Simulation summary

Crystal	System	Functional	Remark	Result
oxygen vacancy near the interface between Al2O3 and In-terminated InP(001)	0.1 Å into the amorphous Al2O3 from interface 1, the upper cation-terminated (001) face of InP against Al2O3, at a site bonded to 1 Al + 2 In	TASK	one site in one model; one charge is only metastable; includes a wider rearrangement of the stack; not converged with the cell's size; the same calculation in HSE06 missed its lab check	defect transition level (+1/0) above E_V of InP -0.10 eV
interstitial H near the interface of HfO2 on In-terminated InP(001)	4.5 Å into the InP from interface 2, the lower cation-terminated (001) face of InP against HfO2, bonded to 1 H at charge +1, bonded to 1 In at charge -1	TASK	one site in one model; a metastable level in HSE06; its depth differs with its charge; the same calculation in HSE06 missed its lab check	defect transition level (0/-1) above E_V of InP 0.64 eV